Simulation summary

## In2Al3P4Sb (space group R3m), -1% biaxial strain in the (11-20) plane
DSH results
calculated smallest direct gap: 1.345 eV

## Ge2MgSe2Te (space group Immm)
HSE06 results
calculated smallest direct gap: 1.315 eV
hole mass (harmonic mean over directions): 0.117 m_e

## Al7P2As5 (space group R3m, no. 160), lattice fixed to that of Ga7P2As5
HSE06 results
calculated smallest direct gap: 3.016 eV

## Al4P2AsSb (space group P3m1)
HSE06 results
calculated smallest direct gap: 1.151 eV
hole mass (harmonic mean over directions): 0.278 m_e

## InGa3Al4N8 (space group P3m1)
PBEsol results
calculated smallest direct gap: 1.345 eV

## Ba2Sb2O7 (space group Imma, no. 74), lattice fixed to that of Sr2Sb2O7
r²SCAN+rVV10 results
calculated smallest direct gap: 2.788 eV

## AgGa2AsTe2 (space group I-4m2, no. 119)
MS2 results
remark: doubtful: the gap is so narrow that the bands may be crossed or inverted
calculated smallest direct gap: 0.101 eV

## cesium thallium bromide Cs4TlBr5 (space group I4, no. 79), (001) in-plane biaxial strain of -0.5%
HSE06 results
calculated smallest direct gap: 4.854 eV